Calculated properties

underdense amorphous InGaZnO4 of density 5.53 g/cm³, Zn atom (bonded to 4 O at 1.93 to 2.09 Å), pristine, quenched model 5; DFT (r2SCAN) (remark: such values missed their lab check; a learned potential made the glass); ⁶⁷Zn quadrupole coupling constant (C_Q) 17.6 MHz; asymmetry parameter η of the electric field gradient tensor 0.72